Simulation summary

r2SCAN meta-GGA run on Mg3CuZn5 (P63/mcm) finished: energy of formation = -0.18 eV per atom
r2SCAN meta-GGA run on orthorhombic Hf₂Si₅Zr₃ (Cmcm) finished: energy of formation = -0.93 eV per atom
r2SCAN meta-GGA run on Sr2PbO3 (Cm) finished: energy of formation = -2.37 eV per atom
r2SCAN meta-GGA run on orthorhombic potassium tetrafluoroaluminate (Ima2) finished: energy of formation = -3.63 eV per atom
r2SCAN+D4 run on UO3 (P63/mmc) finished: energy of formation = -3.20 eV per atom [lab value: UO3 (orthorhombic): formation enthalpy -1263.6 kJ/mol]
r2SCAN meta-GGA run on Mg2Pd9Pb (I4mm) finished: energy of formation = -0.41 eV per atom
r2SCAN meta-GGA run on tetragonal As₄SrY₄ (I4/mmm) finished: energy of formation = -1.58 eV per atom
r2SCAN meta-GGA run on trigonal AuSb₇Te (P3m1) finished: energy of formation = 0.01 eV per atom
r2SCAN meta-GGA run on hexagonal Ca₂Tl (P6₃/mmc) finished: energy of formation = -0.40 eV per atom
r2SCAN meta-GGA run on tetragonal HfSb₂Zr₃ (P-4m2) finished: energy of formation = -0.68 eV per atom
r2SCAN+rVV10 run on monoclinic Cs₂SnTe₄Zr (P2/m) finished: energy of formation = -1.00 eV per atom
DFT (PBEsol) run on orthorhombic Ba₂CuP₂Pt (Pmm2) finished: energy of formation = -0.94 eV per atom
r2SCAN meta-GGA run on orthorhombic F₅RbTi (Pmmn) finished: energy of formation = -3.55 eV per atom
DFT (PBE) run on cubic GaHZr₃ (Pm-3m) finished: energy of formation = -0.42 eV per atom
r2SCAN+rVV10 run on monoclinic K₂O₇Ti₃ (P2₁/m) finished: energy of formation = -3.09 eV per atom
r2SCAN+rVV10 run on cubic Cs₃I₄K (Pm-3m) finished: energy of formation = -1.72 eV per atom
r2SCAN meta-GGA run on cubic H₆PaY (Pm-3) finished: energy of formation = -0.50 eV per atom
r2SCAN+rVV10 run on trigonal S₆Sb₂SnTl₂ (P-3) finished: energy of formation = -0.43 eV per atom
r2SCAN meta-GGA run on cubic TlTm (Pm-3m) finished: energy of formation = -0.39 eV per atom
HSE06 hybrid DFT run on trigonal Bi₂O₆Sr (P-31m) finished: energy of formation = -1.31 eV per atom
r2SCAN meta-GGA run on hexagonal niobium diboride (P6₃/mmc) finished: energy of formation = -0.26 eV per atom [lab value: NbB2 (P6/mmm): formation enthalpy -251.2 kJ/mol, or -0.8678 eV/atom (298 K)]
r2SCAN meta-GGA run on LiMg2Tl5 (R-3m) finished: energy of formation = -0.04 eV per atom
r2SCAN meta-GGA run on tetragonal Ag₂AsK (P4/nmm) finished: energy of formation = -0.32 eV per atom
r2SCAN+U run on tetragonal LiMnNi₂O₄ (I4/mmm) finished: energy of formation = -1.67 eV per atom